{"compound": "Ag6TiZr2Hf3", "space_group": "Cmm2", "method": "r2SCAN+D3(BJ)", "density of states within about 0.4 eV of the Fermi level [states/eV per atom]": 0.518}
{"compound": "SnTa3O8", "space_group": "P2", "method": "PBEsol", "density of states within about 0.4 eV of the Fermi level [states/eV per atom]": 0.370}
{"compound": "C18H8N4Te2", "space_group": "C2/m", "system": "+2% biaxial strain in the (001) plane, other dimensions held", "method": "r2SCAN+D3(BJ)", "density of states within about 0.4 eV of the Fermi level [states/eV per atom]": 0.128, "energy relative to the unstrained cell [meV/atom]": 0.912, "mean in-plane stress, positive in tension [GPa]": 0.568}
{"compound": "MoAu4", "space_group": "C2/m", "system": "+2% biaxial strain in the (010) plane", "method": "r2SCAN+SOC", "density of states within about 0.4 eV of the Fermi level [states/eV per atom]": 0.555, "largest spin moment on one atom [μB]": 2.187, "largest orbital moment on one atom, in size [μB]": 0.031}
{"compound": "Zr3SnSe6Te2", "space_group": "P3m1", "system": "P = 4.5 GPa", "method": "r2SCAN+rVV10", "density of states within about 0.4 eV of the Fermi level [states/eV per atom]": 0.210}
{"compound": "La8Bi2Te4SeS", "space_group": "C2/m", "method": "r2SCAN", "density of states within about 0.4 eV of the Fermi level [states/eV per atom]": 0.535, "shear modulus (Hill average) [GPa]": 30.72, "Young's modulus (Hill average) [GPa]": 78.54, "Poisson's ratio (Hill average)": 0.278, "longitudinal speed of sound in a polycrystal [km/s]": 3.854, "transverse speed of sound in a polycrystal [km/s]": 2.136}
{"compound": "Pd6Te5S", "space_group": "R32", "method": "LDA", "density of states within about 0.4 eV of the Fermi level [states/eV per atom]": 0.510}
{"compound": "WMoV9", "space_group": "Cm", "system": "P = 1.5 GPa", "method": "SG4", "density of states within about 0.4 eV of the Fermi level [states/eV per atom]": 1.351}
{"compound": "Sc8Ge4S", "space_group": "R-3m", "system": "P = 5 GPa", "method": "mTASK", "remark": "doubtful: the average over energy may be far from the value at the Fermi level itself, and can even change the other way", "density of states within about 0.4 eV of the Fermi level [states/eV per atom]": 0.732}
{"compound": "Sn2Rh", "space_group": "Pnma", "system": "+5.4% shear, axes [001] and [100]", "method": "PBEsol", "density of states within about 0.4 eV of the Fermi level [states/eV per atom]": 0.474, "energy relative to the unstrained cell [meV/atom]": 7.842, "shear stress [GPa]": 2.287}
{"compound": "W3TaS3Se5", "space_group": "P3m1", "method": "r2SCAN+D3(BJ)", "density of states within about 0.4 eV of the Fermi level [states/eV per atom]": 0.194}
{"compound": "Cr4LaSe8", "space_group": "R-3m", "system": "ferromagnetic", "method": "PBEsol", "density of states within about 0.4 eV of the Fermi level [states/eV per atom]": 0.406, "spin polarisation near the Fermi level [%]": 86.14, "largest spin moment on one atom [μB]": 2.829}
{"compound": "Cd2AgV", "space_group": "P4/mmm", "method": "LAK", "density of states within about 0.4 eV of the Fermi level [states/eV per atom]": 0.462, "largest spin moment on one atom [μB]": 2.873}
{"compound": "Cu4AuAg", "space_group": "C2/m", "system": "-1% strain applied along the [010] axis", "method": "r2SCAN", "density of states within about 0.4 eV of the Fermi level [states/eV per atom]": 0.267, "energy relative to the unstrained cell [meV/atom]": 0.271, "uniaxial stress, positive in tension [GPa]": -0.498}
{"compound": "Sn2Cu4Sr", "space_group": "I4/mcm", "method": "LDA", "density of states within about 0.4 eV of the Fermi level [states/eV per atom]": 0.295}
{"compound": "Ta2P2SO", "space_group": "P-1", "method": "PBEsol", "density of states within about 0.4 eV of the Fermi level [states/eV per atom]": 0.346}
{"compound": "In4Al3P5Bi2", "space_group": "R3m", "method": "v2-sregTM", "density of states within about 0.4 eV of the Fermi level [states/eV per atom]": 0.309}
{"compound": "TlTeS", "space_group": "P21/c", "method": "r2SCAN", "density of states within about 0.4 eV of the Fermi level [states/eV per atom]": 0.250}
{"compound": "Co2Ti5", "space_group": "C2/c", "system": "P = 15 GPa", "method": "LDA", "remark": "doubtful: the average over energy may be far from the value at the Fermi level itself, and can even change the other way", "density of states within about 0.4 eV of the Fermi level [states/eV per atom]": 1.081}
{"compound": "ZrMoSeTe3", "space_group": "P3m1", "system": "+0.75% shear, axes [11-20] and [0001]", "method": "HSE06", "density of states within about 0.4 eV of the Fermi level [states/eV per atom]": 0.175}
{"compound": "NbS2", "space_group": "P-6m2", "system": "+4.5% shear strain between [11-20] and [1-100]", "method": "r2SCAN+D3(BJ)", "density of states within about 0.4 eV of the Fermi level [states/eV per atom]": 0.676, "energy relative to the unstrained cell [meV/atom]": 6.996, "shear stress [GPa]": 2.666}
{"compound": "Fe6C3N2", "space_group": "R-3m", "system": "P = 6 GPa", "method": "LDA", "density of states within about 0.4 eV of the Fermi level [states/eV per atom]": 0.765}
{"compound": "VTiZrN4", "space_group": "Cmc21", "method": "r2SCAN+SOC", "density of states within about 0.4 eV of the Fermi level [states/eV per atom]": 0.292}
{"compound": "NiCoTi2Ge2", "space_group": "Pmc21", "system": "in the Ti2CoIrGe2 lattice", "method": "r2SCAN+rVV10", "density of states within about 0.4 eV of the Fermi level [states/eV per atom]": 0.731}